Computed values

Na₄Sn₄C₆O₁₂F₆ [#2] was studied in DFT-r2SCAN, where its hole mass along an axis tilted 8° from [110] equals 1.2 m_e and its hole mass 25° off the bc-plane normal equals 5.7 m_e.

GaBiTe [#8] was studied in r2SCAN+rVV10, where its hole mass 10° off the a-axis equals 0.27 m_e, its mh at 10° to the (001) plane normal equals 0.62 m_e and its mh* (∥ b) equals 1.3 m_e.

AgSb₂F₁₁ [#140] was studied in DFT-r2SCAN, where its in-plane (ab) hole effective mass equals 17 m_e and its hole effective mass along the c axis equals 9.6 m_e.

ZnGaON [Pmc21] was studied in DFT-r2SCAN, where its mh* (∥ b) equals 0.77 m_e, its hole effective mass along the c axis equals 1.9 m_e and its mh* along a equals 3.5 m_e.

Ce₂TeS₂ [#164] was studied in r2SCAN+rVV10, where its in-plane (ab) hole effective mass equals 3.4 m_e and its hole effective mass along the c axis equals 37 m_e.

PtPdAgF₆ [#102] was studied in DFT-r2SCAN, where its in-plane (ab) hole effective mass equals 1.6 m_e and its hole effective mass along the c axis equals 21 m_e.

Within r2SCAN+rVV10, alpha-Bi₄P₆Se₁₈ is found to have a hole mass 4° off the a-axis of 1.0 m_e, a mh* (∥ b) of 3.4 m_e and a mh at 4° to the (001) plane normal of 4.3 m_e.

Within DFT-r2SCAN, YPS4 [I41/acd] is found to have an in-plane (ab) hole effective mass of 2.2 m_e and a hole effective mass along the c axis of 1.1 m_e.